Computed values

Formula & Case & Functional & Remark & Result \\
\hline
low-cristobalite SiO$_2$(101) (single-silanol coverage: 4.9 nm⁻²) & band of the bend of CH bonded to two C (mixed with the rock of CH3 bonded to O; the 2nd highest in wavenumber of 7 such; 2 modes per cell) at the reacting site after the step O-H* + SiPh(OMe)3 → O-SiPh(OMe)2* + MeOH, cell area 1.6 nm² & rev-vdW-DF2 & such values missed their lab check in r2SCAN+rVV10; the product may have lower forms & harmonic wavenumber (intensity-weighted mean) 1171 cm-1 \\
fully passivated Si(100)-2×1 with one NH$_2$ on each dimer atom along one side of the row and one H on each along the other & band of the bend of SiH bonded to three Si (mixed with the Si-N stretch of NH2 bonded to Si; 7 modes per cell) at the reacting site after the step N-H* + HfCl4 → N-HfCl3* + HCl, cell area 1.2 nm² & r2SCAN+rVV10 & the product may have lower forms; less sure, as it couples to atoms that were held & harmonic wavenumber (intensity-weighted mean) 621 cm-1; harmonic wavenumber with D in place of H 466 cm-1 \\